Computed values

In2 O6 Pb1 Zr1 (#146), same cell size and shape as Sc2PbZrO6 by G0W0+BSE => lowest direct exciton binding energy 0.584 eV, E_opt (first bright exciton) 3.932 eV, absorption edge at α = 10 μm⁻¹ 3.816 eV, reflectivity at 589 nm 15.96 %, refractive index at 589 nm 2.330